First-principles data

GFN1-xTB (tight binding) run on W3MoS8 in Imm2, -3% uniaxial strain along [100], other dimensions held (remark: doubtful) finished: mean electron mass = 0.99 electron masses
GGA-PBE run on ZrGeSi2O8 in P2/m, -2% biaxial strain in the (100) plane finished: mean electron mass = 0.74 electron masses
r2SCAN+D3(BJ) run on Mo4SSe7 in Pm (remark: doubtful) finished: mean electron mass = 0.64 electron masses
GGA-PBE run on PbMgSSe in P3m1 finished: mean electron mass = 0.44 electron masses
LDA run on In2AlGaSSe3 in P3m1, +1.6% uniaxial strain along [1-100] finished: mean electron mass = 0.10 electron masses
PBE+D3(BJ) run on Mo2S3Se in P3m1, +1.2% uniaxial strain along [1-100] (remark: doubtful) finished: mean electron mass = 0.61 electron masses
GGA-PBEsol run on NaCl-type caesium fluoride, at 3 GPa finished: mean electron mass = 0.56 electron masses
r²SCAN run on AlB3P4 in Imm2 finished: mean electron mass = 0.25 electron masses
LDA run on GeZrO3 in I4/m, at 1 GPa finished: mean electron mass = 0.43 electron masses
r²SCAN run on alpha-Sr3P2O8 in R-3m finished: mean electron mass = 0.45 electron masses
WC run on IrP2 (iridium diphosphide) in P21/c finished: mean electron mass = 0.86 electron masses
PBE+D3(BJ) run on Bi2Sc2Se3Te3 in Cm finished: mean electron mass = 0.43 electron masses